First-principles data

zinc oxide, Sb_Zn, charge +3, no free-carrier scattering, 1e20 defects/cm³, averaged over directions / PBEsol (partly with r²SCAN force constants) + T-matrix and Boltzmann transport (remark: the same calculation in r2SCAN missed its lab check on dopants that give free carriers; the defect's scattering is probably a little low; the change in the bonds probably reaches beyond the atoms calculated) / lattice thermal conductivity at 300 K (with only the defect's force-constant change) 23.8 W/(m K)
F on O's site in amorphous In-Ga-Zn oxide (In:Ga:Zn = 2:1:3), at an O site originally bonded to Zn at 1.89 Å, In at 2.05 Å, In at 2.12 Å, Fermi level at the conduction band minimum, against ½F2 and ½O2 / DD-PBE0 (remark: a learned potential made the glass; not checked against measurements; one site in one model; includes a lasting rearrangement of the glass) / formation energy (charge -1) 0.03 eV
gas-phase reaction Zn(NHMe)2 → Zn(NHMe) + NHMe / a collision-limit estimate on r²SCAN-D4//PBE0-D3(BJ) (remark: not checked against measurements) / log10 of an upper bound on the high-pressure rate constant in s⁻¹ (200 °C) -13.2 / log10 of an upper bound on the high-pressure rate constant in s⁻¹ (300 °C) -7.5 / log10 of an upper bound on the high-pressure rate constant in s⁻¹ (400 °C) -3.5
amorphous indium gallium zinc oxide with an atomic ratio of In:Ga:Zn = 2:1:2, In atom (bonded to 6 O; 3.56 Å from the defect) at interstitial H (charge -1; as a hydroxyl; nearest metals Ga at 2.3 Å, In at 2.4 Å, In at 2.6 Å, Zn at 2.7 Å and In at 2.9 Å) / DFT (r2SCAN) (remark: not checked against measurements; a learned potential made the glass; metals trap two of the electrons, and in HSE06 such forms are almost never as stable as charge +1; without the cell's charged background, about 0.2 eV higher per unit of positive charge; with the core hole its sign may differ) / initial-state In 1s binding-energy shift (relative to its element's mean in the defect-free film) 0.12 eV / initial-state In 1s binding-energy shift (relative to the same atom without the defect) -0.06 eV
RuAl [Pm-3m], in shear on (110) along [1-10], other stresses relaxed / DFT (r2SCAN) / distance between the Ru-Ru neighbours that the load stretches most (at 17.5% shear strain) 3.286 Å / distance between the Ru-Ru neighbours that the load stretches most (at 21% shear strain) 3.356 Å / distance between the Ru-Ru neighbours that the load stretches most (at 23.5% shear strain) 3.407 Å / distance between the Ru-Ru neighbours that the load stretches most (at 24.5% shear strain) 3.430 Å / distance between the Ru-Ru neighbours that the load stretches most (at 25.4% shear strain) 3.451 Å / distance between the Ru-Ru neighbours that the load stretches most (at 26.2% shear strain) 3.472 Å
Ge-substituted Pca2₁ ZrO2, 6.25% of cation sites, clamped to the polar phase's (111) plane at 0% biaxial strain, in its own lowest orientation, one quasi-random Zr30Ge2O64 cell / DFT-LDA (remark: not checked against measurements) / energy relative to the polar Pca21 film 0.0 meV per formula unit
gaseous VCl3(NCO), name: trichloro(isocyanato)vanadium / ωB97M-V//ωB97X-D3(BJ) (remark: not checked against measurements) / vertical ionization energy 9.59 eV / adiabatic ionization energy 9.26 eV / vertical electron affinity 3.67 eV
reaction Al(Me-amd)* → Al* + Me-amd* on Ru(10-15), Me-amd: N,N'-dimethylacetamidinate / r²SCAN+rVV10//rev-vdW-DF2 (remark: the same calculation in rev-vdW-DF2 missed its lab check) / activation barrier from the adsorbed reactant 0.34 eV
a-InGaZnO4 obtained at a quenching rate of 270 K ps⁻¹, In atom (neighbours O at 2.16, 2.17, 2.18, 2.18 and 2.24 Å; nearest metal Ga at 2.87 Å; 2.14 Å from the defect) at an O vacancy (charge +1; the missing O was bonded to 3 In and 1 Ga; nearest metals In at 1.5 Å, In at 2.1 Å, In at 2.4 Å, Ga at 2.8 Å and In at 3.6 Å) / HSE06 on r²SCAN geometries (remark: a learned potential made the glass; this form is never the stable one in HSE06) / net s spin on the atom (in its PAW sphere) 0.075 electrons / net p spin on the atom (in its PAW sphere) 0.054 electrons / net d spin on the atom (in its PAW sphere) 0.009 electrons
the gas-phase reaction TiCp2Cl2 + SiH4 → TiCp2HCl + SiH3Cl / ωB97M(2)//PBE0-D3(BJ) (remark: not checked against measurements) / reaction enthalpy at 298 K 38.9 kJ/mol
one W atom on free-standing graphene with a four-atom hole (one C and its three neighbours) whose 6 rim atoms each carry one H / rev-vdW-DF2 on r²SCAN+rVV10 geometries (remark: not checked against measurements; a trap on the path costs more to leave; leaving the opening costs more) / barrier to pass through the sheet from where it lands 0.71 eV
a (001) superlattice of perovskite SrTiO3 and BaTiO3, 1 and 1 cation planes in turn, stress-free, space group Cm, pseudocubic axes a ≤ b, single domain at 0 K and fixed strain / DFT-LDA (remark: the same calculation in r2SCAN+rVV10 missed its lab check; functionals disagree over twofold along one direction; the cell is polar, so this may be a frozen ferroelectric's response; omits the quantum motion that keeps real SrTiO3 non-polar) / mean static permittivity 228 / static permittivity normal to the layers 281 / static permittivity along a 201 / static permittivity along b 201 / static permittivity along c 281